hybrid DFT (HSE06) gives diffusion of interstitial Sn in fluorite calcium difluoride (path: the lowest for long-range travel, charge +2) (remark: depends on the cell's size; a rival form or path lies close; not checked against measurements) a lowest eigenvalue of the saddle-point elastic dipole tensor relative to the orientation-averaged ground state (positive for lattice expansion) of 0.3 eV, an intermediate principal value of the saddle-point elastic dipole tensor relative to the orientation-averaged ground state (positive = expansive) of 2.6 eV and a max. principal value of the migration dipole tensor, transition state minus orientational average of the ground state (> 0 for expansion) of 8.9 eV.